[r2SCAN with HSE06 band edges] cubic Dy2O3, Ti_Dy, site 8a, first coordination shell 6 × O, average site–O distance 2.28 Å (remark: this method missed its lab check): highest stable charge = 1 e, lowest stable charge = -1 e